rutile SnO2 [P42/mnm], Co on Sn's site, charge +1, spin 1, about C2v symmetry, nucleus: Sn with 6 O at 2.06 to 2.09 Å, 3.15 Å from the atom with the most spin, mean of 2 alike
functional: HSE06
remark: the ground state is unsure; the isotropic part lacks core polarization
isotropic ¹¹⁹Sn hyperfine coupling constant A_iso: 19.0 MHz
anisotropic ¹¹⁹Sn hyperfine coupling constant b (A∥ = a + 2b): -0.40 MHz